optB86b-vdW gives manganese iodide in C2/m a maximum spin magnetic moment on a single atom of 4.301 Bohr magnetons. When MnI2 (CdI2 type, P-3m1) is measured, the ordered moment is 4.6 μB (for Mn, helimagnetic phase).
PBEsol gives RbMgCrCl6 in P312 (alternating spin-up and spin-down (10-10) planes) a maximum spin magnetic moment on a single atom of 2.822 Bohr magnetons and a total energy with respect to the ferromagnetically initialized calculation of 0.02 meV per Cr atom.
r2SCAN predicts that Eu3Sn2Se2Te3 in C2/m has a maximum spin magnetic moment on a single atom of 6.552 Bohr magnetons.
BLYP predicts that Rb2MnBr4 in Fmmm (+2% uniaxial strain along [001]) has a maximum spin magnetic moment on a single atom of 4.460 Bohr magnetons.
HISS predicts that Hf2TiV2Se10 in P-3m1 has a maximum spin magnetic moment on a single atom of 1.937 Bohr magnetons.
PBEsol predicts that MnAg3Se4 in I-42m (alternating spin-up and spin-down (110) planes) has a maximum spin magnetic moment on a single atom of 2.113 Bohr magnetons and a total energy relative to the ferromagnetically initialized calculation of 56.20 meV per Mn atom.
rVV10 gives C8H32B6CrO2 in P21/c (under an applied pressure of 6 GPa) (remark: not the ground state; doubtful: a reported test of magnetic order or of stability may not show what is said of it) a maximum spin magnetic moment on a single atom of 1.513 Bohr magnetons.
r2SCAN+rVV10 predicts that BaCr2O5 in Pmmn has a maximum spin magnetic moment on a single atom of 1.585 Bohr magnetons.